Within PBEsol, grain boundary diffusion of La along the Σ5 (210)[001] symmetric tilt grain boundary in fcc Rh (remark: the same calculation in r2SCAN missed its lab check) is found to have a migration energy of the La–vacancy pair on Rh sites along [001] of 3.45 eV and a migration energy of the La–vacancy pair on Rh sites along [1-20] of 4.26 eV.